AlGaInAs3 (Pm) by PBE+D3 (remark: doubtful: it includes the strain energy of another functional's geometry) => mixing enthalpy with respect to Pm In2AlAs3 and Pm Ga2AlAs3 7.981 meV atom⁻¹
Al2GaIn3As6 (Pm) by r2SCAN+D3(BJ) (remark: doubtful: it includes the strain energy of another functional's geometry) => mixing enthalpy with respect to Pm In2AlAs3 and Pm Ga2AlAs3 14.21 meV atom⁻¹